Calculated properties

With LDA, we obtain for the (11-20) facet of rhombohedral ScInO3 (R3c) (t_film = 10.7 Å) an ionization energy of 6.84 eV.